crystal, symmetry, case, theory, remark, ΔE with respect to the parallel-spin start [meV per Co atom]
Co1 Mo1 Pt2, "Pmm2, no. 25", moments alternating up-down-up-down, HISS, doubtful, -16.22